Calculated properties

With PBEsol + Boltzmann transport, we obtain for melt-quenched TaN thin film on CsCl-type RhAl(110) (44 atoms/nm² layer, averaged over 2 samples, 100 Å² surface cell) (remark: the same calculation in r2SCAN missed its lab check on pure metals; a learned potential made the layer; a wider cell would probably scatter more) a diffuseness 1 - p of electron scattering (share of drift momentum lost, 0 if specular) of 0.562, an added resistivity times thickness per surface of a thick film (averaged over current directions) of 15.57 μΩ cm nm, an added resistivity times thickness per surface of a thick film (current along [001]) of 18.87 μΩ cm nm and an added resistivity times thickness per surface of a thick film (current along [1-10]) of 12.24 μΩ cm nm.
Calculations on adsorbed CHNH on the Si-terminated (011) facet of PtSi (axes chosen so that b < a < c) with RPBE//rev-vdW-DF2 (remark: the same calculation in rev-vdW-DF2 missed its lab check) yield a formation energy (against CH4(g), NH3(g) and H2(g)) of 2.07 eV.